With DFT (r2SCAN), we obtain for Yb2Sn (space group P63/mmc) a DOS within ~0.4 eV of E_F of 0.115 states/eV per atom.
With hybrid DFT (HSE06), we obtain for trigonal H6LiNaSi (space group P312) a calculated largest energy gap near the Fermi level of 3.440 eV and a calculated E_gap (HOMO-LUMO) of 3.440 eV.